DFT results

At the Tersoff (force field) level, Si7Ge (space group Cm, monoclinic) shows a V/N of 20 Å³ per atom.
According to AM05, Li2NaHg (space group Fm-3m, cubic) has a density of states within about 0.4 eV of the Fermi energy of 0.452 states/eV per atom.
At the PBE level, a (100)-oriented slab of Nb2Mo3 (about 13 Å thick ({211} on the underlying cubic axes), with Re for the outermost Mo) shows a work function φ of 4.5 eV.
According to LDA, neutral V(Ge) in Ge2As2Te5 (space group P-3m1, trigonal) (36-atom cell) has a calculated largest gap near EF of 0.501 eV and a calculated E_LUMO − E_HOMO of 0.000 eV.